Q: What does DD-PBE0 on HSE06 geometries give for the Ca_Al defect in sapphire (Al2O3) (q = +2, S = 3/2, approximately C3 symmetry) (remark: the ground state is unsure)?
A: The sum of Al atomic spin populations is -0.05 electrons, the sum of Ca atomic spin populations is 0.04 electrons and the sum of O atomic spin populations is 3.01 electrons.

Q: What does r2SCAN on HSE06 geometries give for Ca_Al-Zn_Al in wurtzite AlN (net charge 0, spin quantum number 1, approx. C1 local symmetry)?
A: The sum of Al atomic spin populations is 0.00 electrons, the sum of Ca atomic spin populations is 0.08 electrons, the sum of N atomic spin populations is 1.89 electrons and the sum of Zn atomic spin populations is 0.04 electrons.

Q: What does r2SCAN on HSE06 geometries give for Al_B-Al_B in h-BN (No. 194) (charge +1, S = 1/2, close to C2 site symmetry, experimental lattice parameters)?
A: The sum of Al atomic spin populations is 0.00 electrons, the sum of B atomic spin populations is 0.01 electrons and the sum of N atomic spin populations is 0.99 electrons.

Task: estimate the r2SCAN on HSE06 geometries result for Al_Si-Al_Si in sinoite (Si2N2O) (q = -1, S = 1/2, approximately C1 symmetry).
Answer: sum of Al atomic spin populations -0.01 electrons, sum of N atomic spin populations 0.94 electrons, sum of O atomic spin populations 0.07 electrons and sum of Si atomic spin populations 0.01 electrons

Q: What does PBEsol on HSE06 geometries give for Al_Si-F_O in tetragonal HfSiO4 (No. 141) (q = +1, S = 1/2, approximately C1 symmetry)?
A: The sum of Al atomic spin populations is 0.00 electrons, the sum of F atomic spin populations is 0.00 electrons, the sum of Hf atomic spin populations is -0.03 electrons, the sum of O atomic spin populations is 1.04 electrons and the sum of Si atomic spin populations is -0.01 electrons.

Q: What does r2SCAN on HSE06 geometries give for Al_C-S_C in cubic C (No. 227) (Q = 0, S = 1/2, point group ~Cs)?
A: The sum of Al atomic spin populations is 0.00 electrons, the sum of C atomic spin populations is 0.69 electrons and the sum of S atomic spin populations is 0.31 electrons.

Task: estimate the HSE06 result for Al on Zr's site next to W on Hf's site in HfZrO4 (Pc) (polar orthorhombic phase, Hf and Zr in alternate (001) planes, charge -2, spin 3/2, about C1 symmetry).
Answer: sum of Al atomic spin populations 0.01 electrons, sum of Hf atomic spin populations 0.03 electrons, sum of O atomic spin populations 0.62 electrons, sum of W atomic spin populations 2.21 electrons and sum of Zr atomic spin populations 0.13 electrons

Task: estimate the PBEsol on HSE06 geometries result for Al_Ti-H_i in rutile (TiO2) (q = +1, S = 1/2, approximately C1 symmetry).
Answer: sum of Al atomic spin populations 0.00 electrons, sum of H atomic spin populations 0.00 electrons, sum of O atomic spin populations 1.09 electrons and sum of Ti atomic spin populations -0.08 electrons

Task: estimate the HSE06 result for Al_Ge-Al_Ge in rutile GeO2 (No. 136) (q = 0, S = 1, approx. Cs point group).
Answer: sum of Al atomic spin populations -0.02 electrons, sum of Ge atomic spin populations -0.03 electrons and sum of O atomic spin populations 2.05 electrons

Q: What does r2SCAN on HSE06 geometries give for Al on Si's site next to a vacancy of C in 3C-SiC (F-43m) (3C polytype, charge 0, spin 1/2, about Cs symmetry)?
A: The sum of Al atomic spin populations is 0.02 electrons, the sum of C atomic spin populations is 0.28 electrons and the sum of Si atomic spin populations is 0.70 electrons.

Q: What does r2SCAN on HSE06 geometries give for Al_Si-Li_i in quartz (SiO2) (No. 154) (q = -1, S = 1/2, approximately C1 symmetry) (remark: this charge is never the stable one)?
A: The sum of Al atomic spin populations is 0.00 electrons, the sum of Li atomic spin populations is 0.01 electrons, the sum of O atomic spin populations is 0.47 electrons and the sum of Si atomic spin populations is 0.52 electrons.

Task: estimate the DD-PBE0 on HSE06 geometries result for Al_Sn-Ta_Sn in rutile SnO2 (No. 136) (Q = +1, S = 1/2, point group ~Cs).
Answer: sum of Al atomic spin populations -0.01 electrons, sum of O atomic spin populations 1.02 electrons, sum of Sn atomic spin populations -0.01 electrons and sum of Ta atomic spin populations 0.00 electrons